* CH3CC adsorbed on Si-terminated MnP-type RhSi(011) (axes b < a < c) precovered with 15.2 Si per nm², 1.58 nm² cell: optB88-vdW//rev-vdW-DF2 (remark: the same calculation in rev-vdW-DF2 missed its lab check on clean surfaces) formation energy (reference species: CH4(g), H2(g)) 3.29 eV, weakening of adsorption relative to the clean surface (positive if weaker) -0.37 eV
* atomic H adsorbate on the Si termination of NbSi2(10-12) after preadsorption of F to an areal density of 13.7 atoms/nm², 1.53 nm² cell: rev-vdW-DF2 (remark: this method missed its lab check on clean surfaces; the surface itself rearranges; may include a further rebuilding of the surface) reaction energy of formation from gaseous H2 -0.27 eV, weakening of adsorption relative to the clean surface (positive if weaker) 0.18 eV